Simulation summary

crystal & symmetry & method & result \\
\hline
orthorhombic Sn₃InBa₂ & Fmmm & r²SCAN & mean Bader charge (Ba) 1.25 e; mean Bader charge (In) -0.36 e; mean Bader charge (Sn) -0.71 e \\
Sr2Os3B5 & C2 & r²SCAN & mean Bader charge (Sr) 1.37 e; mean Bader charge (Os) -0.42 e; mean Bader charge (B) -0.29 e \\
rhombohedral TiWP₃O₁₂ & R3c & r2SCAN+U & mean Bader charge (Ti) 2.54 e; mean Bader charge (W) 3.07 e; mean Bader charge (P) 3.92 e; mean Bader charge (O) -1.45 e \\
tetragonal Ir₂RuHf & P4/mmm & r²SCAN & mean Bader charge (Hf) 1.83 e; mean Bader charge (Ru) -0.20 e; mean Bader charge (Ir) -0.81 e \\
tetragonal Co₄Mn₃Sb & I4/mmm & r²SCAN & mean Bader charge (Mn) 0.53 e; mean Bader charge (Co) -0.40 e; mean Bader charge (Sb) 0.02 e \\
CaRuP & P4/nmm & r²SCAN & mean Bader charge (Ca) 1.29 e; mean Bader charge (Ru) -0.29 e; mean Bader charge (P) -1.00 e \\
HfTiW4 & F-43m & r²SCAN & mean Bader charge (Hf) 1.54 e; mean Bader charge (Ti) 1.42 e; mean Bader charge (W) -0.74 e \\
monoclinic Au₅PdMg₄ & C2/m & r²SCAN & mean Bader charge (Mg) 1.62 e; mean Bader charge (Pd) -0.80 e; mean Bader charge (Au) -1.14 e \\